A complex of Al incorporated on the Hf sublattice and Si incorporated on the Hf sublattice (AlHf–SiHf) in polar orthorhombic hafnium dioxide in Pca21, No. 29 (lowest formation energy configuration for each q) was studied in r²SCAN (remark: not checked against measurements), where its relaxation volume (charge state -3, electron reservoir at the VBM) equals 9.3 Å³, its relaxation volume for q = -3, EF at the CBM equals 4.0 Å³, its rate of change of the formation energy with equibiaxial tensile strain in (001), charge -3, Fermi level at the top of the valence band equals -279 meV/% and its dE^f/dε under [100] uniaxial tension, charge state -3, EF = EV equals -20 meV/%.